Calculated properties

With PBEsol, we obtain for Hf2NZn in P63/mmc, hexagonal (pressurized to 3 GPa) a DOS within ~0.2 eV of EF of 0.407 states/eV per atom.